Simulation summary

When PbSn3Te2Se2 in #65 is calculated with r2SCAN, the θD from elastic constants is 221.2 K.
We ran r2SCAN on WRu2Ir in Cmcm and found that its θD from elastic constants is 479.4 K.